| Compound | Space group | System | Theory | Result |
|---|---|---|---|---|
| Mg3CuAl3Ge2 | P-62m | - | SCAN+rVV10 | near-Fermi-level density of states (DOS, window half-width ≈ 0.2 eV) 0.290 states/eV per atom |
| tetragonal intermetallic Ti₄RuCu₃ | P4mm | - | PBEsol | near-Fermi-level density of states (DOS, window half-width ≈ 0.2 eV) 0.880 states/eV per atom; shear modulus (VRH average) 56.11 GPa; Young's modulus (Voigt–Reuss–Hill average) 150.2 GPa; elastic constant C11 255.2 GPa; elastic constant C12 76.66 GPa; elastic constant C13 135.6 GPa |
| tetragonal Sn₃Ge₅ (tin germanide) | P4̄m2 | (110)-plane biaxial strain: +0.75% | PBEsol | near-Fermi-level density of states (DOS, window half-width ≈ 0.2 eV) 0.069 states/eV per atom; strain energy per atom 0.880 meV atom⁻¹; ⟨σ∥⟩ (tension positive) 0.674 GPa |
| Ta2RuAl3 | R-3m | - | N12 | near-Fermi-level density of states (DOS, window half-width ≈ 0.2 eV) 0.781 states/eV per atom |
| PbSi3C3Sn | Pm | +2% biaxial strain in the (001) plane | mBEEF | near-Fermi-level density of states (DOS, window half-width ≈ 0.2 eV) 0.287 states/eV per atom; strain energy per atom 8.454 meV atom⁻¹; ⟨σ∥⟩ (tension positive) 4.338 GPa |
| tetragonal CaRhGeSi₂ | I4mm | - | SCAN+rVV10 | near-Fermi-level density of states (DOS, window half-width ≈ 0.2 eV) 0.346 states/eV per atom |
| hexagonal TiC (titanium carbide) | P6̄m2 | - | r²SCAN+SOC | near-Fermi-level density of states (DOS, window half-width ≈ 0.2 eV) 0.174 states/eV per atom |
| orthorhombic intermetallic VNi₅ | Cmmm | - | OFR2 | near-Fermi-level density of states (DOS, window half-width ≈ 0.2 eV) 1.107 states/eV per atom |